Computed values

AgLiHgSiS4 (space group I-4) by mTASK → electron effective mass 0.34 m_0
ZnSc2HfO6 (space group R-3) by PBEsol → electron effective mass 2.30 m_0
AuIrSe2 (space group R-3m) by LDA → electron effective mass 0.25 m_0
CaMgSi2N4 (space group I-4) by r²SCAN → electron effective mass 0.37 m_0
SnHg3ZnS5 (space group R3m) by HSE12s+SOC → electron effective mass 0.14 m_0
CaYAgS3 (space group C2/m) by SG4 → electron effective mass 0.39 m_0
InAlO3 (space group R-3) by WC → electron effective mass 0.27 m_0
Sn4S6TeSe (space group P1) by HSE06+D3(BJ) → electron effective mass 0.33 m_0
NaGaSnO4 (space group I-4) by PBEsol → electron effective mass 0.39 m_0
SrAcGaO4 (space group I4mm) by r²SCAN → electron effective mass 0.55 m_0
YSc2In3S6 (space group C2/m) by mTASK (remark: doubtful) → electron effective mass 0.92 m_0
CaZnAsF (space group P4/nmm) by r2SCAN+rVV10 → electron effective mass 0.24 m_0
CsRb2WO3F3 (space group R3) by PBEsol → electron effective mass 2.78 m_0
Mg3Hg2ZnS6 (space group P3m1) by r2SCAN+SOC → electron effective mass 0.20 m_0
NaLiTe (space group P42/mmc) by SCAN+rVV10 → electron effective mass 0.30 m_0
Ag2GaBTe4 (space group I-4) by r²SCAN → electron effective mass 0.10 m_0
Be2Cd2HgS5 (space group R3m) by PBEsol → electron effective mass 0.16 m_0
BeAg2Br4 (space group I-42m) by rSCAN → electron effective mass 0.31 m_0
CsRbSr2Bi2 (space group P4mm) by PBEsol+D3 → electron effective mass 0.15 m_0
Sn2TiS3Se3 (space group P3m1) by optB88-vdW (remark: doubtful) → electron effective mass 0.77 m_0
Ca2Bi2O7 (space group P-1) by PBEsol → electron effective mass 0.29 m_0
silver metaborate (space group C2/m) by r²SCAN → electron effective mass 0.69 m_0
Li2Be2PBi (space group P4mm) by AK13 (remark: doubtful) → electron effective mass 0.44 m_0
BeAg2TiSe4 (space group I-42m) by PBEsol → electron effective mass 2.30 m_0